First-principles data

Within LAK on r2SCAN geometries, Cd-substituted 4H-SiC (P63mc, 2.78% of C atoms replaced, dopant density 1.3×10²¹ cm⁻³) (r2SCAN cell dimensions of the dopant-free crystal, periodic neutral dopants, h site 4-fold coordinated by Si, local point group 3m, spin-orbit effects excluded) (remark: not checked against measurements; another form is close in energy, and other methods may prefer it) is found to have a computed mean energy of the third-lowest minority-spin impurity band in the gap (above the valence band edge) of 2.58 eV, a computed bottom of the third-lowest minority-spin impurity band in the gap (above the valence band edge) of 2.23 eV, a computed top of the third-lowest minority-spin impurity band in the gap (above the valence band edge) of 2.83 eV, a filling of the third-lowest minority-spin impurity band in the gap of 10 %, a share on Cd of the third-lowest minority-spin impurity band in the gap of 27 % and a share on Cd's neighbors of the third-lowest minority-spin impurity band in the gap of 29 %.